Simulation summary

ωB97M-V//ωB97X-D3(BJ) run on gaseous AlClBr, name: bromochloroaluminium finished: Al 3s contribution to the orbital from which the electron is removed in vertical ionisation = 45 %, Al 3p contribution to the orbital from which the electron is removed in vertical ionisation = 19 %, Br 4p contribution to the orbital from which the electron is removed in vertical ionisation = 17 %, Cl 3p contribution to the orbital from which the electron is removed in vertical ionisation = 12 %, proportion of the orbital losing an electron on vertical ionization that is not described by the free atoms' occupied shells = 6 %, RMS radius of the vertically ionized orbital = 1.9 angstrom
r2SCAN+rVV10 run on bare monoclinic ZrO2(-111), reaction HfCl4 → HfCl3* + Cl* (dissociative adsorption), 1.33 nm² cell finished: transition-state interatomic distance of the Hf–O bond made in the reaction = 1.94 angstrom, transition-state interatomic distance of the Cl–Zr bond made in the reaction = 3.07 angstrom, d(Hf–Cl) at the TS (bond cleaved) = 2.61 angstrom, lower bound on the size of the imaginary frequency along the reaction coordinate at the TS = 71 cm^-1
ωB97M-V//ωB97X-D3(BJ) run on gaseous Si(iBu)F2, name: difluoro(isobutyl)silicon finished: EA (adiabatic) = 1.79 eV
ωB97M-V//r2SCAN+rVV10 run on (110) facet of ZnF2, reaction Zn(C2H5)* + F* + Zn(C2H5)2(g) → Zn(C2H5)2* + ZnF(C2H5)(g) at a top Zn atom (originally bonded to 5 F), 1.65 nm² slab cell (remark: not checked against measurements; a state may be metastable) finished: reaction energy of ligand uptake = 1.73 eV
r2SCAN+rVV10//rev-vdW-DF2 run on 3R-ZrCl2 (remark: not checked against measurements) finished: ΔHf(298 K) from Zr(s) and Cl2(g, 1 bar), harmonic approximation = -2.030 eV/atom
B2GP-PLYP-D3(BJ)//ωB97X-D3(BJ) run on electron-induced heterolytic cleavage SbOBr → SbBr⁺ + O⁻ in the gas phase (remark: not checked against measurements) finished: thermochemical reaction threshold ΔE(0 K) = 11.28 eV
RPBE run on Mo in Im-3m, impurity-diffusion jump of one ruthenium atom into a neighboring molybdenum vacancy, 2.73 Å hop along (0.5, 0.5, 0.5) in fractional coordinates (remark: not checked against measurements) finished: migration energy Em = 0.95 eV
hybrid DFT (HSE06) run on N on O's site in amorphous InGaZnO4 of low density (5.24 g/cm³), mean over sites (remark: a learned potential made the glass; not checked against measurements, and a related check on crystals missed; a single hole may be bound too weakly) finished: (1+/0) defect level below the bottom of the conduction band = 1.31 eV, (0/1-) defect level below the bottom of the conduction band = 0.83 eV, (1+/0) defect level above the top of the valence band = 1.22 eV, (0/1-) defect level above the top of the valence band = 1.70 eV
r2SCAN+rVV10 run on wurtzite GaN with Ca on 6.25% of the cation sites and compensating vacancies on 2.08% of the N sites, stress-free, one quasi-random Ga45Ca3N47 cell finished: mean Born effective charge of gallium at right angles to the c axis = 2.62 e, mean Z*33 of Ga (3 ∥ c) = 2.74 e, mean Born effective charge of calcium at right angles to the c axis = 2.26 e, mean Z*33 of Ca (3 ∥ c) = 2.40 e, mean Born effective charge of nitrogen at right angles to the c axis = -2.65 e, mean Z*33 of N (3 ∥ c) = -2.77 e
DFT (LDA) run on Lu+Nb co-substituted HfO2 with the tetragonal P42/nmc structure (cation-site fractions: 3.12% Lu, 3.12% Nb), unstressed, disorder represented by a single Hf30LuNbO64 quasirandom cell (remark: not checked against measurements) finished: calculated Eg (counting any defect levels) = 3.2 eV
HISS run on hydrogen interstitial near the heterointerface of an amorphous Al2O3 film on amorphous SiO2, amorphous Al2O3 layer, 2.5 Å away from interface 2, bonded to 1 oxygen when the charge is +1 and to 2 aluminum when it is -1 (remark: one site in one model; a metastable level in HSE06; its depth differs with its charge; the same calculation in HSE06 missed its lab check) finished: (+1/0) charge transition level above the a-Al2O3 VBM = 5.98 eV
r2SCAN+rVV10 run on TiN(111), with a full layer of NH in the places of the next N, reaction N-TiCl3* + NH3 → N-TiCl2(NH2)* + HCl (co-reactant's ligand exchange; following N-H* + TiCl4 → N-TiCl3* + HCl; the grafted Ti is bonded to one N and two NH of the surface), in-plane supercell area 0.93 nm² finished: bond distance of the new Ti-N bond in the product state = 1.89 angstrom, bond distance of the new H-N bond in the product state = 1.02 angstrom
HSE06-D3//r2SCAN+rVV10 run on aniline adsorbed on hydroxylated β-Ga2O3(010), with 5.8 terminal OH and 5.8 bridging OH per nm², coverage 0.73 per nm², intact (remark: not checked against measurements) finished: energy of adsorption, negative when adsorption is favorable = -1.20 eV
r2SCAN+rVV10 run on Ba-doped SrTiO3 perovskite (1 Ba replacing Sr per 4 f.u.), (001) layer, in-plane strain εxx = εyy = 0%, Pm space group (remark: not checked against measurements; for one orientation of the dopants) finished: largest O displacement magnitude u_max from ideal positions = 0.05 angstrom
rev-vdW-DF2 run on the reaction Al(CH2CHCH2)(N(CH3)2)2* → Al(N(CH3)2)2* + CH2CHCH2* on Al/Ir-terminated IrAl(110) finished: Al–C distance in the transition state, breaking bond = 2.89 angstrom, TS imaginary mode frequency with a frozen slab (absolute value) = 118 cm^-1, total net Bader charge of the adsorbed species in the TS geometry = 0.07 e, ZPE correction to Ea,fwd = -0.07 eV
r2SCAN ΔSCF run on amorphous oxide with a metal composition of In:Ga:Zn = 2:2:1, In atom (neighbours O at 2.05, 2.15, 2.26, 2.40 and 2.64 Å; H at 1.72 Å; nearest metal Ga at 3.20 Å; 1.72 Å from the defect) at interstitial H (charge -1; as H on metal; nearest metals In at 1.7 Å, Ga at 2.5 Å, Ga at 2.6 Å, Ga at 3.3 Å and Ga at 3.3 Å) (remark: not checked against measurements; a learned potential made the glass; the structure isn't a minimum in HSE06; usually not the lowest form at this charge; without the cell's charged background, about 0.2 eV higher per unit of positive charge) finished: In 3d core-level binding energy shift relative to the In average in the defect-free film = -0.06 eV
r2SCAN+rVV10 run on Ca+Nb co-substituted HfO2 with the tetragonal P42/nmc structure (cation-site fractions: 3.12% Ca, 6.25% Nb), unstressed, disorder represented by a single Hf29Nb2CaO64 quasirandom cell (remark: not checked against measurements; the tetragonal cell is distorted, and is tetragonal only on average) finished: min(apc, bpc, cpc) = 5.073 angstrom, length of the middle pseudocubic axis = 5.080 angstrom, pseudocubic long-axis length = 5.139 angstrom
DFT-PBEsol run on α-cristobalite SiO2(101) surface with 4.9 single silanol groups per nm², band of the Si-O stretch of OH bonded to Si (mixed with the motion of the slab's own bonds; one mode per cell) at the reacting site after the step O-H* + SiMe3Cl → O-SiMe2Cl* + CH4, 1.6 nm² per periodic cell (remark: such values missed their lab check in r2SCAN+rVV10; the product may have lower forms) finished: ω_harm = 952 cm^-1
rev-vdW-DF2 run on reaction Cu(dmap)2* → Cu(CH3N(CH3)CH2C(CH3)O)(dmap)* + H* on Al-terminated θ-CuAl2(001) precovered with 1.6 dmap per nm², 1.83 nm² cell, dmap: 1-dimethylamino-2-propoxide (remark: this method missed its lab check on clean surfaces' barriers; the layer rearranges into a higher form than its reference, and a lower one may exist; it binds differently on the clean surface) finished: ΔΔE_TS (covered − clean, each vs. gas phase) = 1.22 eV
HISS run on SiO2 on (110) silicon (model 2), Si dangling bond (backed by three Si, a centre of the Pb family) near the interface, 2.2 Å into Si from interface 2, EF = E_VBM(Si), H2 molecule reference (remark: one site in one model; not checked against measurements) finished: defect formation energy from the H-passivated site, charge state +1 = 0.91 eV, defect formation energy from the H-passivated site, charge state 0 = 1.23 eV, defect formation energy from the H-passivated site, charge state -1 = 2.40 eV
DFT-PBEsol run on Mg,O-codoped wurtzite GaN with 2.08% of the cation sites occupied by Mg and 2.08% of the anion sites by O, unstressed, disorder represented by a single Ga47MgN47O quasirandom cell (remark: not checked against measurements) finished: a-axis lattice constant = 3.186 angstrom, c-axis lattice constant = 5.187 angstrom
LAK on r2SCAN geometries run on amorphous oxide with a metal composition of In:Ga:Zn = 5:1:6, Zn atom (bonded to 4 O at 1.97 to 2.05 Å) (the higher in coupling of 2 such), no defects, quench #1 (remark: such values missed their lab check; a learned potential made the glass) finished: ⁶⁷Zn quadrupole coupling C_Q (eQV_zz/h) = 13.1 MHz
DFT (r2SCAN) run on HfC in Fm-3m finished: cell parameter a = 4.639 angstrom; vs observed: a = 4.638 Å (fcc)
rev-vdW-DF2//r2SCAN+rVV10 run on Si(100)-(2×1), with one H on each dimer atom, etch step (*Si)2SiCl2 → the surface without it + SiCl2(g) (SiCl2 leaving; once the site has reacted with 1 HCl), 1.18 nm² cell (remark: not checked against measurements) finished: reaction energy with the adsorbed products as the final state = 2.58 eV
PBE0-D3(BJ)/SMD//B3LYP-D4 run on aqueous cleavage of the Si-N bond of Si(OH)3-NH2 (a cluster model of silicon nitride) by water (helped by acetic acid), 1 M etchant, 3 more waters treated explicitly, associative channel (remark: this method missed its lab check) finished: ΔG(separated reactants → reactant complex) at 25 °C = -6.5 kJ/mol, Gibbs free energy of the first transition state (Si-O bond formation and H transfer) relative to the separated reactants at 25 °C = 15.9 kJ/mol, ΔG(INT) vs. separated reactants (adduct, 25 °C) = -12.2 kJ/mol, relative free energy of TS2 at 25 °C (Si-N cleavage, separated reactants taken as zero) = 2.6 kJ/mol, Gibbs free energy of the product complex relative to the separated reactants at 25 °C = -63.9 kJ/mol
scalar-relativistic r2SCAN run on N + Si system (two neutral atoms in free space), lowest electronic state obtained, classical binary collision, repulsive part of the potential only, silicon on nitrogen at rest, incident energy in the lab frame (remark: not checked against measurements) finished: nuclear stopping cross-section εn at an incident energy of 301 eV = 261 eV Å², nuclear stopping cross-section εn at an incident energy of 902 eV = 392 eV Å², nuclear stopping cross-section εn at an incident energy of 3005 eV = 547 eV Å²
DFT (r2SCAN) run on monoclinic P21/c HfO2 with 18.8% cation-site La doping and 4.69% of O sites vacant for charge compensation, unstressed, disorder represented by a single Hf26La6O61 quasirandom cell (remark: not checked against measurements) finished: ⟨ε∞⟩ = 4.44
LAK ΔSCF on r2SCAN geometries run on amorphous oxide with a metal composition of In:Ga:Zn = 3:1:1, O atom (neighbours In at 2.15 Å (which has 5 O), In at 2.25 Å (6 O), In at 2.27 Å (6 O), In at 2.52 Å (6 O); 2.76 Å from the defect) at interstitial H (charge -1; as H on metal; nearest metals Zn at 1.7 Å, In at 1.9 Å, In at 3.0 Å, In at 3.3 Å and Ga at 3.4 Å) (remark: not checked against measurements; a learned potential made the glass; usually not the lowest form at this charge; without the cell's charged background, about 0.2 eV higher per unit of positive charge) finished: O 1s core-level binding energy shift relative to the O average in the defect-free film = -0.91 eV
DFT (r2SCAN) run on monoclinic (P21/c) HfO2 with Zr on 25% of the cation sites, with the dopants filling adjacent cation planes in turn, normal to the polar phase's a axis, stress-free, Hf24Zr8O64 cell (remark: not checked against measurements) finished: total energy relative to the ferroelectric orthorhombic phase (Pca21) = -58.7 meV per formula unit
r2SCAN on r2SCAN+rVV10 geometries run on unsupported 7-cation-layer (011) slab cleaved from ferroelectric o-HfO2 (Pca21), polar along c, both faces bare (remark: not checked against measurements; includes the effect of the field from its faces' net charge; it may have no barrier to the lower form; only metastable) finished: slab energy in excess of the bulk crystal divided by the total area of both surfaces = 1.910 J/m^2, total energy relative to the bulk m-phase (P21/c) = 694.1 meV per cation
ωB97M-V/C-PCM//B3LYP-D4 run on wet-etch step in which aqueous OH⁻ breaks the Ge-Sn bond of the GeSn cluster model GeH2(OH)-SnH3, explicit solvation by 3 extra waters, 1 molar etchant, direct channel, not via an adduct (remark: this method missed its lab check) finished: ΔG(separated reactants → reactant complex) at 25 °C = 12.6 kJ/mol, Gibbs free energy ΔG of transition state 1 (where Ge–O forms, Ge–Sn breaks and H is transferred) relative to the reactants at infinite separation at 25 °C = 72.7 kJ/mol, ΔG of the intermediate vs. separated reactants (bond broken, new group bound to the center, 25 °C) = 9.3 kJ/mol, Gibbs energy ΔG of transition state 2 (transfer of hydrogen) relative to the infinitely separated reactants at 25 °C = 62.1 kJ/mol, Gibbs free energy of the product complex relative to the separated reactants at 25 °C = 23.1 kJ/mol
optB86b-vdW on r2SCAN geometries run on ZrN in Fm-3m, Zn hopping between interstitial positions (remark: not checked against measurements) finished: 3D migration barrier = 1.90 eV, dissolution energy of Zn at the rate-limiting saddle point (reference: bulk zinc) = 9.90 eV, E_int − E_min, with E_int for the true interstitial and E_min for the lowest-energy form, on a host site = 0.74 eV, Em for the direct interstitial mechanism, solute never residing on a host site = 1.16 eV